DFT results

Sc substituting for Al at the Σ11 (113)[1-10] symmetric tilt grain boundary in L12 Al3Sc, one antisite atom per 1.11 nm²; RPBE (remark: not checked against measurements); solute binding energy at the most stable site relative to a substitutional site in bulk Al₃Sc, negative if bound -0.51 eV